1. loss of one Cl atom from adsorbed BCl<sub>3</sub> to the Mo(321) surface, leaving BCl<sub>2</sub>* and Cl*, at a boron precoverage of 23.4 atoms per nm², in-plane cell area 1.11 nm²: r2SCAN+rVV10//rev-vdW-DF2 (remark: the same calculation in rev-vdW-DF2 missed its lab check on clean surfaces' barriers; the surface itself rearranges; the layer rearranges into a lower form than its reference; an adsorbed state may be short-lived; the layer has a lower arrangement that the search missed; the saddle has no imaginary mode on a rigid slab; counts from the reactant's rearranged layer) activation barrier from the adsorbed reactant 0.03 eV